monoclinic Tl3InTe2 (No. 8) was studied in PBEsol, where its In2Te–Tl2Te mixing energy (P63/mmc endmembers as reference) equals 3.452 meV atom⁻¹.